atomic Br on Si-terminated TaSi2(10-12) with 7.9 Br per nm² preadsorbed (1.53 nm² cell) was studied in RPBE//rev-vdW-DF2 (remark: the same calculation in rev-vdW-DF2 missed its lab check on clean surfaces; the surface itself rearranges; the layer rearranges into a higher form than its reference, and a lower one may exist; an adsorbed state may be short-lived; the layer has a lower arrangement that the search missed; may include a further rebuilding of the surface), where its chemisorption or physisorption energy (negative if bound) equals -0.75 eV and its adsorption energy relative to that on the clean surface (positive = destabilized) equals 1.88 eV.
a CuInP2S6-type AgLaP2S6 monolayer (uniform polarization reversal at fixed lattice, starting with the dipole pointing down, s is the path length over all atoms) was studied in r²SCAN+rVV10 (remark: not checked against measurements), where its z of the mobile cation relative to the layer's middle at s = 0.27 Å equals 0.68 Å, its z of the mobile cation relative to the layer's middle at s = 0.54 Å equals 0.50 Å, its z of the mobile cation relative to the layer's middle at s = 0.8 Å equals 0.33 Å, its z of the mobile cation relative to the layer's middle at s = 1.05 Å equals 0.17 Å and its z of the mobile cation relative to the layer's middle at s = 1.34 Å equals 0.00 Å.
Lu on Hf's site next to Si on Hf's site in monoclinic HfO2 [P21/c] (charge 0, spin 1/2, about C1 symmetry) was studied in r²SCAN on HSE06 geometries (remark: a lower, rearranged state exists), where its total spin population on the Hf atoms equals -0.02 electrons, its total spin population on the Lu atoms equals 0.00 electrons, its total spin population on the O atoms equals 1.02 electrons and its total spin population on the Si atoms equals -0.01 electrons.
gaseous SeCl(OEt) (name: chloro(ethoxo)selenium) was studied in binary-encounter-Bethe (BEB) theory on Hartree-Fock orbitals with an ωB97M-V threshold (remark: this method missed its lab check), where its peak electron-impact TICS equals 13.4 Å².
Within transition-state theory on r²SCAN+rVV10, a single Sn adatom on monolayer 1T-HfS2 (remark: this method missed its lab check on barriers; may depend on the cell and k-mesh) is found to have a hop frequency per pathway in the easiest direction at 25 °C of 480000 s⁻¹, a hop frequency per pathway in the easiest direction at 100 °C of 1.2e+07 s⁻¹, a hop frequency per pathway in the easiest direction at 250 °C of 4.3e+08 s⁻¹ and a hop frequency per pathway in the easiest direction at 400 °C of 3.2e+09 s⁻¹.
A Ga atom (bonded to 5 O; to 4 O without the defect; 3.84 Å from the defect) at an O vacancy holding one H (charge -1; as H on metal; the missing O was bonded to 2 Ga and 1 Zn; nearest metals Ga at 1.6 Å, Ga at 1.6 Å, Zn at 2.3 Å, Ga at 2.9 Å and Ga at 3.1 Å) in amorphous gallium-zinc oxide (5:1 Ga:Zn) was studied in r2SCAN (remark: such values missed their lab check; a learned potential made the glass; metals trap two of the electrons), where its ⁷¹Ga C_Q equals 11.2 MHz and its ηQ equals 0.49.
The P-vacancy pair (PTe–VTe) in sphalerite TeZn (charge +1, Cs symmetry, local vibrational mode: the 4th highest of 4, mostly of atoms other than the defect's P) was studied in r2SCAN, where its harmonic vibrational wavenumber equals 218 cm-1.
Within r²SCAN on HSE06 geometries, the Hf-Li pair (HfGa–LiGa) in monoclinic Ga2O3 (charge 0, spin 1/2, on the Ga site with 6 O at a mean 2.00 Å and the Ga site with 6 O at a mean 2.00 Å, about C1 symmetry, nucleus: Ga with 4 O at 1.80 to 1.88 Å, 3.3 Å from the atom with the most spin) is found to have a CQ(⁶⁹Ga) of 19.3 MHz and an integrated spin magnetization in the atom's Voronoi volume of -0.002 electrons.
Within LDA, polar orthorhombic (Pca21) HfO2 with Sr on 3.12% of the cation sites and Mo on 3.12% of the cation sites (stress-free, one quasi-random Hf30SrMoO64 cell, uniform polarization reversal through the tetragonal structure) (remark: not checked against measurements) is found to have a polarization switching barrier of 54.9 meV per formula unit, an E_reversed − E_initial (dopants fixed in place) of -6.5 meV per formula unit and a switched charge density along c divided by two (Ps) of 56.2 μC/cm².
Al-site Co (CoAl) in α-Al2O3 (net spin 2 μB at charge 0 and 3 μB at charge -1, in a metastable form at charge 0) was studied in r2SCAN (remark: a lower electronic state was found; such energies were too low in their lab check), where its classical (Franck-Condon) emission energy for radiative electron capture at charge 0 equals 3.58 eV, its vertical defect-to-conduction-band transition energy, initial charge -1 equals 6.02 eV, its vertical emission energy for radiative hole capture at charge state -1 equals 1.13 eV and its vertical photoionisation energy for hole release from charge state 0 equals 3.57 eV.
Within PBEsol ΔSCF on r²SCAN+rVV10 geometries, a C atom (in a molecule with no bond to the surface; bonded to H, 2 C and Ir; C-C 1.43 Å, C-Ir 2.27 Å; one of 4 alike) of intact adsorbed (1,5-cyclooctadiene)(ethylcyclopentadienyl)iridium on α-cristobalite SiO2(101) with 4.9 single silanols per nm² (coverage 0.61 per nm²) (remark: not checked against measurements) is found to have a core-level C 1s binding-energy shift (relative to C bonded to H, 2 C and Ir in gaseous Ir(EtCp)(cod), a mean over 4 such atoms) of 0.12 eV.
The C-H pair (C_O–H_i) in cubic In2O3 (net spin 1 μB at charge 0 and 0 μB at charge -1) was studied in HSE06 (remark: one charge is never the lowest (negative U)), where its E(0/-) - E_VBM equals 2.22 eV and its E_CBM - E(0/-) equals 0.38 eV.